DFT results

When the (100) surface of Rb2PdH4 (I4/mmm) (15.0 Å film) is calculated with HSE06, the electron affinity is 1.77 eV.